First-principles data

## amorphous Si71B23N6 at 2.301 g/cm³
r2SCAN+rVV10 results
remark: a learned potential made the glass
modulus of elasticity: 123 GPa
mean coordination number: 4.10
average bond distance: 2.162 angstrom
formation energy: 0.219 eV per atom
pressure P: -2.2 GPa

## a-HfO₂–Al₂O₃–ZrO₂–Lu₂O₃ (46.6 mol% HfO₂, 17.8 mol% Al₂O₃, 30.7 mol% ZrO₂, 4.9 mol% Lu₂O₃)
r2SCAN with HSE06's shift results
remark: a learned potential made the glass
calculated Tauc bandgap Eg: 5.40 eV
index of refraction at 633 nm: 2.017

## a-SnO₂–Ga₂O₃–WO₃–HfO₂ (67.7 mol% SnO₂, 7.5 mol% Ga₂O₃, 15.1 mol% WO₃, 9.7 mol% HfO₂)
r2SCAN with HSE06's shift results
remark: a learned potential made the glass
calculated Tauc bandgap Eg: 3.46 eV
index of refraction at 633 nm: 2.047

## a-Te₆₈Si₁₁Se₁₁Ge₁₀
r2SCAN with HSE06's shift results
remark: a learned potential made the glass; this method failed a lab check: Tauc gap, between like materials
calculated Tauc bandgap Eg: 0.678 eV

## a-Te₅₃Ge₃₂S₁₅
r2SCAN+rVV10 results
remark: a learned potential made the glass
density: 4.923 g cm⁻³
modulus of elasticity: 21.6 GPa
mean coordination number: 2.68
average bond distance: 2.573 angstrom
formation energy: -0.0153 eV per atom

## a-HfO₂–ZrO₂–BaO (46 mol% HfO₂, 29 mol% ZrO₂, 25 mol% BaO)
r2SCAN+rVV10 results
remark: a learned potential made the glass
density: 6.894 g cm⁻³
modulus of elasticity: 91.0 GPa
average number of nearest neighbors per cation: 6.40
average bond distance: 2.302 angstrom
formation energy: -3.61 eV per atom

## a-Se₅₈Ge₁₈Sb₁₆Ga₈
r2SCAN with HSE06's shift results
remark: a learned potential made the glass
index of refraction at 1550 nm: 2.970

## a-C₄₂H₂₉Si₂₉ (mass density 2.034 g cm⁻³)
r2SCAN+rVV10 results
remark: a learned potential made the glass
modulus of elasticity: 138 GPa
average bond distance: 1.873 angstrom
formation energy: 0.0928 eV per atom
pressure P: -3.3 GPa